DFT results

compound	case	method	surface energy [J/m²]	expt.
face-centered cubic Mg(001) surface	6.8 Å thick layer	PET-OMAD-S (machine-learned potential)	0.7	Mg (P63/mmc): mean surface energy = 0.79 J/m²